{"compound": "In5PtSr", "space_group": "No. 123", "method": "r2SCAN meta-GGA", "absorptive part of the interband relative permittivity at 3 eV": 9.8, "absorptive part of the interband relative permittivity at 5 eV": 5.3}